ZrTiGe2O8 [Immm, no. 71] was studied in PBEsol, where its bulk modulus B equals 220 GPa.